{"formula": "rhombohedral Ba2 La2 Mg1 O12 Ti3", "sg": "R-3m", "xc": "TASK", "calculated E_gap [eV]": 3.3}
{"formula": "orthorhombic Ga5 P3 Se3", "sg": "Pmc21", "xc": "HSE06", "calculated E_gap [eV]": 2.1}
{"formula": "tetragonal Ag4 Mn1", "sg": "I4/m", "xc": "r2SCAN, quasi-harmonic to first order", "direction-averaged linear expansion coefficient α_L(300 K) computed with the r2SCAN functional [×10⁻⁶ K⁻¹]": 19.0, "average Grüneisen parameter at 300 K (r2SCAN)": 2.36, "r2SCAN thermal pressure coefficient at 300 K [MPa/K]": 5.64}
{"formula": "tetragonal Ga1 P1", "sg": "P42/mnm", "case": "(100) surface plane", "xc": "r2SCAN", "valence band maximum below the vacuum level [eV]": 5.6, "experimental value": "Ga1 P1 (F-43m): ionisation energy = 5.65 eV ((100) face, cleaned and annealed surface, UV photoemission)"}
{"formula": "orthorhombic Br4 Ca1 Zn1", "sg": "Pnma", "case": "temperature: 300", "xc": "r2SCAN+rVV10", "max. principal κ_L (300 K, BTE, r2SCAN) [W m⁻¹ K⁻¹]": 0.65, "mean κ_lat at 300 K with no phonon–isotope scattering (r2SCAN phonon BTE) [W m⁻¹ K⁻¹]": 0.60, "4ph scattering rate Γ_4ph normalised by the total rate for heat-carrying modes at 300 K (BTE with r2SCAN force constants) [%]": 20.4, "κ-weighted median phonon MFP (r2SCAN, BTE, 300 K) [nm]": 7.6, "phononic thermal conductivity κ_ph parallel to the crystallographic a axis at 300 K from the BTE at the r2SCAN level [W m⁻¹ K⁻¹]": 0.57, "κ_ph(300 K) parallel to b from the Peierls–Boltzmann equation at the r²SCAN level [W m⁻¹ K⁻¹]": 0.65}
{"formula": "monoclinic Au1 Cu1 O2", "sg": "P21/c", "case": "(010) surface plane", "xc": "r2SCAN+U", "surface energy γ [J/m2]": 1.1}
{"formula": "orthorhombic B2 O3", "sg": "Aea2", "case": "temperature: 300", "xc": "HSE06", "κ_L along c at 300 K (HSE06, phonon BTE) [W m⁻¹ K⁻¹]": 72.77, "experimental value": "B2 O3 (amorphous): thermal conductivity = 0.58 W/(m K) (300 K)"}
{"formula": "orthorhombic Hg1 Se3 Zn2", "sg": "Imm2", "xc": "r2SCAN+rVV10", "calculated E_gap [eV]": 0.8}
{"formula": "rhombohedral Ag1 Te2 Y1", "sg": "R3m", "case": "temperature: 900, bands: hse06, carriers: holes, doping: 19", "xc": "strained cells' stresses (r2SCAN)", "P-wave modulus (AMSET input) [GPa]": 65}
{"formula": "hexagonal Cu1 In3 Ru2 Zr3", "sg": "P-62m", "xc": "r2SCAN", "compression modulus [GPa]": 142}
{"formula": "BaAg9", "sg": "P-31m", "case": "(10-12) surface", "xc": "r2SCAN", "remark": "perhaps lowered by a distortion", "surface energy γ [J/m2]": 0.7}
{"formula": "monoclinic As1 Pt6 S11", "sg": "P2/m", "xc": "r2SCAN", "cell volume per atom [Å^3/atom]": 20}
{"formula": "monoclinic Sc4 Se1 Te4", "sg": "C2/m", "case": "(101) surface plane", "xc": "r2SCAN+rVV10", "surface energy γ [J/m2]": 0.5}
{"formula": "tetragonal Cd1 P1 Sb1", "sg": "P41", "xc": "HSE06", "ΔH_f [eV/atom]": -0.1}
{"formula": "Th2Zn17", "sg": "R-3m", "xc": "r2SCAN", "shear modulus [GPa]": 66, "Young's modulus [GPa]": 164}
{"formula": "orthorhombic Bi3 In1 K1 P1", "sg": "Pnma", "xc": "r2SCAN", "net spin moment [Bohr magnetons per atom]": 0.0}
{"formula": "paramelaconite (Cu4O3)", "xc": "Boltzmann equation in r2SCAN+U", "remark": "without scattering by spins", "κ_L,max/κ_L,min at 300 K from the r²SCAN+U phonon BTE": 1.36, "lattice thermal conductivity along the least conductive direction at 300 K (BTE, r2SCAN+U) [W m⁻¹ K⁻¹]": 12.51, "average lattice thermal conductivity at 300 K (r2SCAN+U) [W m⁻¹ K⁻¹]": 15.5}
{"formula": "3R-CaSi2", "case": "(20-25) surface plane", "xc": "r2SCAN+rVV10", "work function Φ [eV]": 3.8}
{"formula": "rhombohedral ordered Ga0.5Al0.5N", "sg": "R3m", "xc": "TASK", "calculated difference between the minimum direct gap and the fundamental gap with the TASK functional [eV]": 0.00}
{"formula": "FeSnO3F", "sg": "Amm2", "xc": "r2SCAN+U", "ΔH_f [eV/atom]": -2.0}
{"formula": "Be3Si3O6N2", "sg": "R3", "xc": "r2SCAN", "lowest optical phonon frequency [cm⁻¹]": 175, "wavenumber span over which the real part of the dielectric function ε_1 is negative, within 770 to 1250 cm⁻¹ [cm⁻¹]": 153}
{"formula": "tetragonal Os1 Pt1 Sb2 Zr2", "sg": "I-42d", "case": "(213) surface plane", "xc": "r2SCAN", "remark": "may be polar", "surface energy γ [J/m2]": 1.8}
{"formula": "γ′-GaSe", "xc": "HSE06+D3", "calculated minimum direct band gap [eV]": 1.67, "calculated SOC-corrected band gap [eV]": 1.65, "density [g/cm³]": 5.19, "energy relative to competing phases [meV/atom]": 5, "experimental value": "GaSe (hexagonal): band gap = 2.1 eV (300 K, direct), density = 5.03 g/cm³ (300 K); GaSe (phase not stated): smallest direct gap = 2.02 eV (single crystal, 298 K)"}
{"formula": "rhombohedral Cu1 Lu1 Te2", "sg": "R3m", "xc": "r2SCAN", "calculated minimum direct band gap [eV]": 1.42}
{"formula": "orthorhombic Nb1 Re1 Te4", "sg": "Pmma", "xc": "r2SCAN+rVV10", "cell volume per atom [Å^3/atom]": 26}
{"formula": "La3Al2O7", "sg": "I4/mmm", "xc": "r2SCAN+rVV10", "photon-energy span of the optically clear window above the lowest-lying plasmon mode [eV]": 0.07, "width of the energy window where the principal components of Re ε differ in sign [eV]": 0.44, "metric chroma (C*)": 10, "L*": 38, "colour coordinate a*": 8, "b* (yellowness/blueness)": -7}
{"formula": "rhombohedral Nd1 Se2 Tl1", "sg": "R-3m", "case": "carriers: holes", "xc": "PBEsol, with HSE06's band energies", "hole mobility μ_h along the most favorable axis, calculated with full matrix elements [cm2/V·s]": 160, "hole mobility perpendicular to the c axis in a tetragonal, trigonal or hexagonal crystal [cm2/V·s]": 110, "μ_p ∥ c (uniaxial crystal) [cm2/V·s]": 160, "μ(m*_DOS/m_0)^(3/2) for holes [cm2/V·s]": 17, "hole transport lifetime τ_tr [fs]": 19, "p-type Seebeck coefficient magnitude predicted by that model for 10¹⁸ carriers/cm³ [μV K⁻¹]": 310}
{"formula": "monoclinic Ga1 Ir1 Pt1 S2 Si1", "sg": "P21", "xc": "HSE06", "cell volume per atom [Å^3/atom]": 16}
{"formula": "tetragonal K3 O7 W2", "sg": "I4/mmm", "xc": "r2SCAN+rVV10, for the best-conducting or the mean polarisation", "ħω_p of the lowest plasmon (most conductive polarisation or polarisation average) [eV]": 1.72}
{"formula": "tetragonal Ag4 Au1 Cu3 Li16 Sb8", "sg": "P-4m2", "xc": "r2SCAN+rVV10", "shear modulus [GPa]": 30, "Young's modulus [GPa]": 77}
{"formula": "cubic As1 Pd1 Sb1", "sg": "P213", "xc": "r2SCAN", "shear modulus [GPa]": 48, "Young's modulus [GPa]": 124}
{"formula": "CdTiO3", "sg": "Pnma", "xc": "r2SCANh", "high-frequency dielectric constant": 5.85, "lowest zone-center optical phonon frequency [cm⁻¹]": -81, "maximum phonon frequency ω_max at Γ (with NAC) [cm⁻¹]": 801}